Computed values

According to DFT (r2SCAN), rhombohedral Ta-W compound TaW6(10-10) (No. 148) (6.8 Å thick) has a near-Fermi-level density of states (DOS, window half-width ≈ 0.2 eV) of 0.814 states/eV per atom.

At the MACE-MPA-0 (machine-learned potential) level, orthorhombic ordered Cd0.5Hg0.5Se0.5Te0.5(110) (No. 26) (7.7 Å thick) shows a surface formation energy of 0.12 J/m².

According to hybrid DFT (HSE06), the (100) surface of NbWMo2 (Immm) (7.9 Å film) has a computed bandgap energy of 0.00 eV.

At the DFT (PBEsol) level, a film with its surfaces parallel to the (110) planes of cobalt zinc silicide (Co2ZnSi) (about 11 Å thick, orientation given in the ordered crystal's axes, with nickel in place of the outermost cobalt) (remark: doubtful) shows a maximum site-projected spin moment of 0.121 μ_B.

At the MACE-MPA-0 (machine-learned potential) level, tetragonal Ta-Co-Cu-Al compound TaCoCuAl (No. 99) shows an E_f of -0.27 eV atom⁻¹.

According to DFT (r2SCAN), indium at the palladium position in orthorhombic zirconium palladium silicide (ZrPdSi) (No. 62) (1 out of 8) has a cell length a of 6.651 Å, a lattice parameter b of 3.926 Å, a unit-cell edge length c of 7.680 Å, an average bond length at the dopant site (12 nearest neighbors) of 2.909 Å and a per-atom volume change ΔV/V_0 of 1.830 %.

At the N12 level, orthorhombic Cr-Ru compound CrRu2(010) (No. 62) (8.0 Å thick) (remark: doubtful: it includes the strain energy of another functional's geometry) shows a surface formation energy of 3.00 J/m².

At the DFT (PBEsol) level, tetragonal Hf-Zr-Bi compound HfZrBi (No. 107) shows a lowest Γ-point phonon frequency excluding acoustic modes (imaginary reported as negative) of 119.5 cm-1.

According to DFT (PBEsol), phosphorus at the oxygen position (site 1 of 3) in monoclinic aluminum oxide (Al2O3) (No. 14) (4.17% P doping) (remark: doubtful: the moment doesn't fit the electron count, so bands are partly filled on this k-mesh) has a cell spin magnetic moment of 0.625 μ_B and a maximum site-projected spin moment of 0.238 μ_B.

According to MACE-MPA-0 (machine-learned potential), a neutral barium vacancy (next to 9 Ba, 2 In and 2 Mg) in orthorhombic Ba-Mg-In compound Ba6Mg2In (No. 69) (27 atoms per supercell, pure elements as reference) has a formation energy of 1.15 eV.

According to hybrid DFT (HSE06), tantalum at the titanium position in hexagonal Ca-Ti-Ir compound Ca2TiIr3 (No. 194) (1 out of 6) (remark: doubtful: it includes the strain energy of another functional's geometry) has a substitutional energy of 0.20 eV.

At the DFT-LDA level, hexagonal tantalum niobium nitride (Ta5Nb2N7) (No. 187) shows a computed ε(lowest unoccupied) − ε(highest occupied) of 0.000 eV.